- Hf3Ti2In3 (space group P6_3/mcm, no. 193), neutral Ne_i center, 32-atom cell, from the pure elements: r2SCAN ΔEf 3.91 eV
- ilmenite CdSnO3 (space group R-3), neutral C interstitial, 40-atom cell, from the pure elements: r2SCAN+D3(BJ) ΔEf 5.46 eV
- TiTaCo2 (space group P4/mmm, no. 123), neutral v_Co center, 32-atom cell, from the pure elements: r2SCAN ΔEf 1.45 eV
- In3Ga2AlAs6 (space group Pm, no. 6), neutral v_In center (site 1 of 3), 24-atom cell, from the pure elements: r2SCAN+D4 (remark: doubtful) ΔEf 3.50 eV